Simulation summary

Within HSE12s, the iron boride FeB in #187 ([1$\bar{1}$00] axis strained uniaxially by +0.75%) is found to have a calculated band gap of 0.00 eV. Experimentally, unstrained FeB (Pnma) has a band gap of 0 eV (a metal, no gap).
NiSi2P3 in Imm2 was studied in r2SCAN, where its calculated band gap equals 0.00 eV.
Within OFR2, HfV2In in P4/mmm (remark: not the ground state; doubtful) is found to have a calculated band gap of 0.00 eV.
intermetallic TiIrRhAl in #119 (with the lattice vectors of TiIrRhGa) was studied in HSE06, where its calculated band gap equals 0.00 eV.